DFT results

compound	space group	functional	remark	mixing enthalpy with respect to Cm Ga3Al2P2As3 and Cm In3Al2P2As3 [meV atom⁻¹]
ordered In0.5Ga0.1Al0.4P0.4As0.6	Pm	r2SCAN meta-GGA	doubtful: it includes the strain energy of another functional's geometry	0.547